First-principles data

Formula & Space group & Functional & Remark & Formation energy referenced to the Immm phases of LaSe₂ and LaS₂ [meV per atom] \\
\hline
LaSeS & Cm, No. 8 & sX-LDA & doubtful: it includes the strain energy of another functional's geometry & 16.22 \\